Computed values

Formula & Space group & observed & Method & Result \\
\hline
AgF$_{4}$Na & No. 12 & AgF4Na (KBrF4 type, I4/mcm): density 4.23 g/cm³ (powder, X-ray density) & r²SCAN & volumetric mass density 4.24 g/cm^3; E$_{compound}$ − E$_{competing}$ phases 18 meV/atom; cohesive energy (E$_{coh}$) 3.12 eV/atom \\
K$_{4}$Po$_{3}$ & No. 186 & - & r2SCAN, of the electrons alone, at long wavelengths & double refraction 0.348; real part of the refractive index 2.259 \\